GaAl4PN4 (space group P1, No. 1) by PBEsol => Hill-averaged shear modulus GH 90.58 GPa, Hill-averaged Young's modulus 229.5 GPa, highest phonon frequency at q = 0 for the cell used in the calculation 671.2 1/cm, energy relative to the composition-weighted average of GaAl4P5 and GaAl4N5 in their I-4 forms 130.2 meV/atom, Poisson's ratio (Voigt–Reuss–Hill average) 0.267, empirically estimated Vickers hardness 13.68 GPa
Cu2Sc2SO3 (space group Cm) by SevenNet-0 (machine-learned potential) => Hill-averaged shear modulus GH 26.31 GPa, Hill-averaged Young's modulus 71.18 GPa, Poisson's ratio (Voigt–Reuss–Hill average) 0.353, isotropic aggregate VP 5.099 km/s, speed of sound (shear waves, polycrystal) 2.433 km/s, θD from the mean sound velocity 339.1 K
BaSi4O9 (space group C2, No. 5) by PBEsol => Hill-averaged shear modulus GH 56.09 GPa, Hill-averaged Young's modulus 149.6 GPa, Poisson's ratio (Voigt–Reuss–Hill average) 0.334, isotropic aggregate VP 7.392 km/s, speed of sound (shear waves, polycrystal) 3.692 km/s
SrYB2O6 (space group R-3, No. 148) by HISS => Hill-averaged shear modulus GH 35.40 GPa, Hill-averaged Young's modulus 94.15 GPa, elastic stiffness c11 170.9 GPa, elastic stiffness c12 73.68 GPa, elastic stiffness c13 69.93 GPa, elastic stiffness c33 97.76 GPa
Cr4Zn (space group I4/m, No. 87) by MACE-MPA-0 (machine-learned potential) => Hill-averaged shear modulus GH 81.86 GPa, Hill-averaged Young's modulus 204.6 GPa, elastic stiffness c11 238.5 GPa, elastic stiffness c12 75.81 GPa, elastic stiffness c13 85.65 GPa, elastic stiffness c33 256.9 GPa
PdBaAs (space group P-6m2, No. 187), constrained to the LiBaAs lattice by PET-OMAD-S (machine-learned potential) => Hill-averaged shear modulus GH 21.74 GPa, Hill-averaged Young's modulus 56.57 GPa, elastic stiffness c11 85.64 GPa, elastic stiffness c12 45.89 GPa, elastic stiffness c13 27.83 GPa, elastic stiffness c33 62.94 GPa
AgAuBi2O4 (space group C2/m, No. 12) by SevenNet-0 (machine-learned potential) => Hill-averaged shear modulus GH 11.08 GPa, Hill-averaged Young's modulus 30.90 GPa, highest phonon frequency at q = 0 for the cell used in the calculation 555.1 1/cm, energy relative to the composition-weighted average of AuBiO2 and AgBiO2 in their C2/m forms -3.066 meV/atom, Poisson's ratio (Voigt–Reuss–Hill average) 0.394, isotropic aggregate VP 2.692 km/s
Nb2WTiSi4 (space group Pmm2, No. 25) by MACE-MPA-0 (machine-learned potential) (remark: doubtful: it relaxed to a cell whose proportions differ from the given one's by over 8%) => Hill-averaged shear modulus GH 50.80 GPa, Hill-averaged Young's modulus 135.1 GPa, Poisson's ratio (Voigt–Reuss–Hill average) 0.330, isotropic aggregate VP 5.299 km/s, speed of sound (shear waves, polycrystal) 2.671 km/s, θD from the mean sound velocity 358.0 K
Mg3CdO4 (space group P-6m2) by SevenNet-l3i5 (machine-learned potential) => Hill-averaged shear modulus GH 40.79 GPa, Hill-averaged Young's modulus 110.0 GPa, elastic stiffness c11 162.7 GPa, elastic stiffness c12 122.2 GPa, elastic stiffness c13 80.04 GPa, elastic stiffness c33 194.8 GPa
MgYPdAg (space group F-43m, No. 216) by SevenNet-l3i5 (machine-learned potential) => Hill-averaged shear modulus GH 12.49 GPa, Hill-averaged Young's modulus 35.56 GPa, elastic stiffness c11 95.70 GPa, elastic stiffness c12 67.67 GPa, elastic stiffness c44 11.57 GPa, Poisson's ratio (Voigt–Reuss–Hill average) 0.423
PtPdNi2Si2 (space group P3m1, No. 156) by PET-OMat-S (machine-learned potential) => Hill-averaged shear modulus GH 44.80 GPa, Hill-averaged Young's modulus 121.4 GPa, elastic stiffness c11 263.4 GPa, elastic stiffness c12 160.1 GPa, elastic stiffness c13 121.3 GPa, elastic stiffness c33 118.1 GPa
TaNb3P3N (space group Cm) by PET-OMAD-S (machine-learned potential) => Hill-averaged shear modulus GH 118.4 GPa, Hill-averaged Young's modulus 298.7 GPa, highest phonon frequency at q = 0 for the cell used in the calculation 445.9 1/cm, energy relative to the composition-weighted average of TaNb3P4 and TaNb3N4 in their Cm forms 129.6 meV/atom, Poisson's ratio (Voigt–Reuss–Hill average) 0.262, isotropic aggregate VP 6.683 km/s